Compound; Space group; Case; Method; ∫(ρ↑ − ρ↓) dV over the atom's Voronoi cell [electrons]
monoclinic O₂Zr; P2₁/c; ruthenium at the zirconium position, charge -1, spin 1/2, about C1 symmetry, nucleus: Zr with 7 O at 2.05 to 2.27 Å, 3.17 Å from the atom with the most spin; r²SCAN on HSE06 geometries; 0.001